{"compound": "slab model of the orthorhombic Pca21 Hf₀.₅Zr₀.₅O₂ (010) surface (free-standing, 6 cation layers)", "system": "P ∥ c, alternating Hf/Zr planes, 4 H₂O(ads)/27 Å² on each face", "method": "one-shot HSE06 on r2SCAN+rVV10 orbitals and geometries", "remark": "not checked against measurements; the bare film is only metastable; some molecules are loosely bound and turn easily; sensitive to the arrangement of H", "change in ionization potential relative to the bare film (from the bulk VBM, averaged over both surfaces) [eV]": 0.09}
{"compound": "a free-standing (101) film of 8 cation layers cut from polar orthorhombic (Pca21) HfO2", "system": "polar axis c, with 2 × (F⁻ added on the positive face and O replaced by F on the negative face) per 36 Å² cell", "method": "HSE06 on r2SCAN+rVV10 geometries", "remark": "not checked against measurements; the bare film is only metastable; it may have no barrier to the lower form; only metastable", "change in ionization potential relative to the bare film (from the bulk VBM, averaged over both surfaces) [eV]": 0.89}